Calculated properties

Calculations on Si (Fd-3m) with Mn on 3.12% of the Si sites (1.5×10²¹ cm⁻³) (periodic array of neutral dopants, at the undoped r2SCAN lattice, no spin-orbit coupling) with r²SCAN (remark: not checked against measurements; its carriers are neither clearly free nor bound; the valence band edge is ill-defined) yield a calculated band centre of the majority-spin Mn d impurity band in the band gap above the VBM of 0.21 eV, a calculated bottom edge of the Mn d level (majority spin) in the gap relative to the VBM of -0.01 eV, a calculated top of the majority-spin Mn d level in the gap above the valence band edge of 0.58 eV, an occupation of the in-gap Mn d level in the majority-spin channel of 58 % and a Mn-projected weight of the spin-majority Mn d gap state of 34 %.